Calculated properties

1. zinc blende ZnSe [F-43m], Au substituting for Zn, spin-polarized, total moment 2 μB at charge state +1 and 1 μB at charge state 0: hybrid DFT (HSE06) (remark: from an extrapolated curve; such barriers missed their lab check, and real ones can be far lower) classical h⁺ capture barrier (CCD curve crossing, q_initial = 0) 0.00 eV, Marcus activation energy for hole capture by the defect in charge state 0 0.00 eV
2. Ru(0001) surface with a monolayer of hydrogen adsorbed at fcc hollow sites, C atom (in C16H40N4Ta, which has no bond to the surface; bonded to 3 H and C; one of 9 alike) of reacted Ta(NtBu)(NEt2)3 (turned into C16H40N4Ta (with H from the slab, with no bond to the surface)), surface coverage 0.63 nm⁻²: RPBE ΔSCF on r2SCAN+rVV10 geometries (remark: its lab check passed, but had no case like this; other products may be lower; the hole is probably overscreened in this small cell) EB(C 1s) (EF = 0, calibrated to one experimental line) 285.54 eV
3. V_O–N complex near the a-SiO2/a-InGaZnO4 interface, model 2, depth in a-SiO2 = 0.5 Å, relative to interface 2: hybrid DFT (HSE06) (remark: one site in one model; a metastable level; includes a wider rearrangement of the stack; this method missed its lab check) ε(+2/+1) − E_VBM, a-InGaZnO4 2.27 eV
4. reaction AlH3(N(CH3)3)* → AlH2(N(CH3)3)* + H* on Al-terminated θ-CuAl2(001) precovered with 21.9 Cu per nm², surface cell area 1.46 nm²: rev-vdW-DF2 (remark: the layer has a lower arrangement that the search missed; the surface itself rearranges; counts from the reactant's rearranged layer; the layer is metastable) Al–H distance in the transition state, breaking bond 2.61 Å, absolute value of the transition-state imaginary frequency, frozen slab 190 cm^-1, q_Bader(ads) at the TS 0.38 e, change in forward activation energy on including zero-point energy -0.02 eV
5. reaction SiF4* → SiF3* + F* on Si-terminated MnP-type RhSi(011) (axes b < a < c) precovered with 15.2 Si per nm², surface cell area 1.58 nm²: rev-vdW-DF2 (remark: not checked against measurements) ΔE of reaction with adsorbates at infinite separation -0.72 eV
6. thermal ALD of NiSi2 on Si-terminated NiSi2(111) from Ni(CH2CHCH2)Cp, then SiH3N(CH3)2, doses: 10 Pa for 2 s then 100 Pa for 10 s, with 5 s purges: a mean-field microkinetic model on rev-vdW-DF2 (worse than guessing on published processes) (remark: this model missed its lab check; growth from the precursor alone may be false; the model has no sink for the precursor's carbon, so any that stays limits growth; rests on which adsorbates are assumed to crowd each other; the precursor may go on decomposing, so the real window may end far lower; the film may be impure; the window has gaps; near this end, the cycles swing, perhaps falsely, and their mean is taken) minimum temperature of the ALD window, scanned from 50 to 400 °C 125 °C
7. low quartz (SiO2), K interstitial paired with C substituting for O, global-minimum configuration found for each charge state: hybrid DFT (HSE06) (remark: depends on the cell's size; not checked against measurements) pressure coefficient of the (+1/0) charge transition level with respect to the valence band edge -95 meV/GPa, pressure derivative of the (+1/0) level depth below the conduction-band minimum 200 meV/GPa
8. In on Al's site near the interface of amorphous Al2O3 on amorphous InGa3Zn2O8, 2.3 Å into the amorphous Al2O3 from interface 2, at a site bonded to 4 O: DFT (r2SCAN) (remark: one site in one model; a metastable level in HSE06; the glass itself may hold the carrier; the same calculation in HSE06 missed its lab check) ε(+1/0) − E_VBM, a-InGa3Zn2O8 0.32 eV